Simulation summary

1. H interstitial near the interface of SiO$_2$ and Si$_{0.75}$Ge$_{0.25}$(110) strained to Si, 0.6 Å into the Si0.75Ge0.25 from interface 2, bonded to 2 Si at charge +1, bonded to 1 Si at charge -1: r2SCAN meta-GGA (remark: one site in one model; shallow levels aren't counted) stable charge state at the VBM of Si$_{0.75}$Ge$_{0.25}$ 1 e, stable defect charge state at E$_F$ = E$_C$ of Si$_{0.75}$Ge$_{0.25}$ -1 e
2. Si dangling bond (backed by two Ge and one Si) with B in place of the Si near the interface of HfO2/SiO2 on Si0.75Ge0.25(001) strained to Si, 0.6 Å into the Si0.75Ge0.25 from interface 4, the lower (001) face of Si0.75Ge0.25 against SiO2: TASK (remark: one site in one model; shallow levels aren't counted) stable charge state at the VBM of Si$_{0.75}$Ge$_{0.25}$ 0.00 e, stable defect charge state at E$_F$ = E$_C$ of Si$_{0.75}$Ge$_{0.25}$ -1 e
3. a Si vacancy near the interface of pseudomorphic Si0.75Ge0.25 on Si(001), 0.7 Å into the Si from interface 1, at a site bonded to 4 Si: TASK (remark: one site in one model; shallow levels aren't counted; a nearby site is lower; a lower state of another sort isn't counted) stable charge state at the VBM of Si$_{0.75}$Ge$_{0.25}$ 0.00 e, stable defect charge state at E$_F$ = E$_C$ of Si$_{0.75}$Ge$_{0.25}$ -2 e